PmRh6BBi [F-43m] by r2SCAN meta-GGA => ρ_calc 11.80 g/cm^3, energy relative to the most stable decomposition products 65 meV per atom, density of states at the Fermi level 0.83 per eV per atom
CuSbF5 [P21] by r2SCAN meta-GGA => magnetization M 0.00 μB/atom
KCrBr2F2 [P-62m] by r2SCAN+U => ρ_calc 3.54 g/cm^3, energy relative to the most stable decomposition products 19 meV per atom
Cs3AlF6 [Fm-3m] by DFT (PBE) => ρ_calc 4.29 g/cm^3, energy relative to the most stable decomposition products -19 meV per atom, atomization energy per atom 4.38 eV per atom
cotunnite PbCl2 [Pnma] by HSE06 hybrid DFT => calculated Eg 4.79 eV; vs experiment: band gap 4.88 eV (orthorhombic, 298 K)
NiPtCl6 [R-3] by r2SCAN+rVV10 => shear modulus of elasticity 30 GPa, Young's modulus of elasticity 76 GPa
CrVO(PO4) [C2/c] by r2SCAN+rVV10 => calculated direct band gap 0.72 eV
Y2MnCo2 [Immm] by r2SCAN meta-GGA => average volume per atom 18.8 Å³/atom
BiCs3F6 [Fm-3m] by DFT (PBE) => average volume per atom 26.9 Å³/atom
PtYSi [Imm2] by r2SCAN meta-GGA => average volume per atom 18.9 Å³/atom
SrZrF6 [Pmn21] by r2SCAN meta-GGA => calculated Eg 6.71 eV
Fe3Ga3O6(BO3)2 [P21/m] by r2SCAN meta-GGA => ρ_calc 4.81 g/cm^3, energy relative to the most stable decomposition products 34 meV per atom, atomization energy per atom 5.48 eV per atom